Computed values

Within ωB97M-V/SMD//B3LYP-D4 with no outer waters, the [Ru(NH3)2(OH)(H2O)3]⁺ cation in water (S = 0 state in an octahedral environment) is found to have a ruthenium–ammonia Wiberg bond order of 0.42, a Ru–OH Wiberg bond index of 0.45, a smallest Ru–O(water) Wiberg bond index (WBI) of 0.22 and a Ru–H₂O Wiberg bond order (highest value) of 0.23.

the tetracation [Ru(NH3)(H2O)5]⁴⁺ in an aqueous medium (octahedral, S = 1) was studied in ωB97M-V/SMD//B3LYP-D4 with no outer waters, where its ruthenium–ammonia Wiberg bond order equals 0.57, its smallest Ru–O(water) Wiberg bond index (WBI) equals 0.38 and its Ru–H₂O Wiberg bond order (highest value) equals 0.52.